DFT results

r2SCAN meta-GGA gives ReRu (P3m1) (remark: doubtful: it includes the strain energy of another functional's geometry) a ΔEf of -0.06 eV atom⁻¹.

PW91 predicts that BAlP2 (R3m) (remark: doubtful: it includes the strain energy of another functional's geometry) has a ΔEf of -0.25 eV atom⁻¹.

r2SCAN meta-GGA predicts that K2TaBiO6 (P4/mmm) has a ΔEf of -2.05 eV atom⁻¹.

DFT-LDA predicts that AuGaS3 (Cc) (remark: doubtful: it includes the strain energy of another functional's geometry) has a ΔEf of -0.31 eV atom⁻¹.

WC gives CoFe (Fd-3m) (remark: doubtful: it includes the strain energy of another functional's geometry) a ΔEf of 0.08 eV atom⁻¹.

r2SCAN meta-GGA gives Zr2SiGe (Pmmm) a ΔEf of -0.60 eV atom⁻¹.

DFT (PBE) predicts that Hf9Re3MnP (P63/mmc) has a ΔEf of -0.43 eV atom⁻¹.

DFT (PBE) gives MgZnAl4O8 (F-43m) a ΔEf of -2.81 eV atom⁻¹.

DFT (PBEsol) gives Al3InN4 (C2/m) (remark: doubtful: it includes the strain energy of another functional's geometry) a ΔEf of -0.83 eV atom⁻¹.

DFT (PBE) gives Pt3Zn3Ga2 (Pmm2) (remark: doubtful: it includes the strain energy of another functional's geometry) a ΔEf of -0.34 eV atom⁻¹.

revTPSS gives VTaO4 (Cmc21) (remark: doubtful: it includes the strain energy of another functional's geometry) a ΔEf of -2.40 eV atom⁻¹.

DFT (PBE) predicts that In2BAlSb4 (P-4m2) has a ΔEf of 0.16 eV atom⁻¹.